Calculated properties

DFT (PBEsol) run on CHf4N3 (space group Pm-3m), sulfur incorporated on the carbon sublattice (S_{C}), 1 of 4 replaced finished: density of states within about 0.4 eV of the Fermi level = 0.296 states/eV per atom
r2SCAN meta-GGA run on Ta5NbN3 (space group Cm), O substituting for N (site 2 of 2), 1 in 9 finished: density of states within about 0.4 eV of the Fermi level = 0.378 states/eV per atom
r2SCAN meta-GGA run on KO3W (space group Pm-3m) finished: density of states within about 0.4 eV of the Fermi level = 0.199 states/eV per atom
DFT (PBEsol) run on Fe3Re (space group P63/mmc), cadmium incorporated on the rhenium sublattice (Cd_{Re}), with 25% cadmium finished: density of states within about 0.4 eV of the Fermi level = 1.163 states/eV per atom, spin polarisation near the Fermi level = -13.23 %, net spin moment of the cell = 7.058 μB, largest spin moment on one atom = 1.472 μB
DFT (PBEsol) run on fluorite-type NiSi2, germanium incorporated on the silicon sublattice (Ge_{Si}), 1 of 16 replaced finished: density of states within about 0.4 eV of the Fermi level = 0.295 states/eV per atom
DFT (PBEsol) run on Pd2Si4TiZr (space group Pm), bismuth incorporated on the silicon sublattice (Bi_{Si}) (site 1 of 4), 1 of 16 replaced finished: density of states within about 0.4 eV of the Fermi level = 0.393 states/eV per atom
r2SCAN meta-GGA run on Co3Fe3Ni3Pd2Pt (space group Pm) finished: density of states within about 0.4 eV of the Fermi level = 0.788 states/eV per atom, spin polarisation near the Fermi level = -63.29 %, largest spin moment on one atom = 3.059 μB
r2SCAN meta-GGA run on BaPd2As2 (space group P4/mmm), neutral Pd vacancy, 30-atom cell (remark: doubtful) finished: density of states within about 0.4 eV of the Fermi level = 0.323 states/eV per atom
DFT (PBE) run on CoNi3Si8 (space group Pm-3m), platinum incorporated on the nickel sublattice (Pt_{Ni}), 1 of 6 replaced finished: density of states within about 0.4 eV of the Fermi level = 0.227 states/eV per atom
WC run on SnGeTe4, sheet finished: density of states within about 0.4 eV of the Fermi level = 0.653 states/eV per atom
DFT (PBEsol) run on Ge2Hf3Si2Ti (space group Fmmm) finished: density of states within about 0.4 eV of the Fermi level = 0.532 states/eV per atom
r2SCAN meta-GGA run on MoN5W4 (space group Amm2), zirconium incorporated on the tungsten sublattice (Zr_{W}) (site 3 of 4), with 12.5% zirconium finished: density of states within about 0.4 eV of the Fermi level = 0.469 states/eV per atom
DFT (PBEsol) run on Ge3LaRh (space group I4mm) finished: density of states within about 0.4 eV of the Fermi level = 0.334 states/eV per atom
DFT (PBEsol) run on Cr3O8W (space group Cmmm), neutral missing oxygen atom (v_{O}) (site 1 of 3), 24-atom host supercell finished: density of states within about 0.4 eV of the Fermi level = 0.324 states/eV per atom, spin polarisation near the Fermi level = 57.09 %, net spin moment of the cell = 17.4 μB, largest spin moment on one atom = 2.797 μB
revPBE run on NbSi2C3 (space group P3m1), neutral Nb interstitial, 24-atom cell finished: density of states within about 0.4 eV of the Fermi level = 0.254 states/eV per atom
DFT (PBEsol) run on Hf3SSe2Te3, neutral selenium on the tellurium site (Se_{Te}) (site 3 of 3) in a sheet, 27-atom host supercell (remark: doubtful) finished: density of states within about 0.4 eV of the Fermi level = 0.171 states/eV per atom
DFT-LDA run on NbO8Ta2W (space group Pmmm) finished: density of states within about 0.4 eV of the Fermi level = 0.420 states/eV per atom
DFT-LDA run on GeSe4Sn (space group P2/m), +1.5% biaxial strain in the (100) plane (hexagonal {0001}) finished: density of states within about 0.4 eV of the Fermi level = 0.309 states/eV per atom
DFT-LDA run on β-MnO2 (space group P42/mnm), neutral missing oxygen atom (v_{O}), 24-atom host supercell finished: density of states within about 0.4 eV of the Fermi level = 0.419 states/eV per atom, spin polarisation near the Fermi level = -4.20 %, net spin moment of the cell = 0.164 μB, largest spin moment on one atom = 2.809 μB
DFT (PBE) run on AgAl3 (space group Pm-3m) finished: density of states within about 0.4 eV of the Fermi level = 0.357 states/eV per atom, shear modulus (Hill average) = 19.46 GPa, Young's modulus (Hill average) = 54.11 GPa, Poisson's ratio (Hill average) = 0.390, longitudinal speed of sound in a polycrystal = 4.834 km/s, transverse speed of sound in a polycrystal = 2.051 km/s
DFT (PBEsol) run on WP2 (space group C2/m), Se substituting for P (8-fold site), 1 in 24 finished: density of states within about 0.4 eV of the Fermi level = 0.308 states/eV per atom
r2SCAN+SOC run on WC-type CTa, neutral missing carbon atom (v_{C}), 36-atom host supercell finished: density of states within about 0.4 eV of the Fermi level = 0.623 states/eV per atom
GFN1-xTB (tight binding) run on SSeZr (space group P-6m2) (remark: doubtful: it relaxed to a cell whose proportions differ from the given one's by over 8%) finished: density of states within about 0.4 eV of the Fermi level = 0.602 states/eV per atom
DFT (PBE) run on As4In5N (space group Cm) finished: density of states within about 0.4 eV of the Fermi level = 0.101 states/eV per atom